Computed values

| crystal | symmetry | case | theory | remark | result |
|---|---|---|---|---|---|
| Hf1 O4 Sn1 | Cmmm | - | MACE-MPA-0 (machine-learned potential) | - | bulk modulus B 187 GPa |
| LiH | Fm-3m | +1% biaxial strain in the (001) plane | HSE06@PBE | - | computed band-gap energy 3.86 eV |
| Bi2 Cr2 Mn2 O9 | Pbam | - | PBE+U | - | ΔHf -1.86 eV per atom |
| Cr1 Cs1 S2 | R-3m | - | GGA-PBEsol | - | mean atomic volume 22.0 Å3/atom |
| Co1 Ni1 O6 Sr2 | P4/mmm | - | WC | - | computed band-gap energy 0.00 eV |
| PbO | - | sheet | GLLB-SC | - | computed band-gap energy 5.00 eV |
| Ag1 Mg1 Ni1 Y2 | Cmmm | - | PW91 | doubtful | N(E) within ~0.2 eV of EF 0.689 states/eV per atom |
| Ge4 Hf1 O8 Sn1 | P2/m | - | GGA-PBEsol | - | mean atomic volume 14.3 Å3/atom |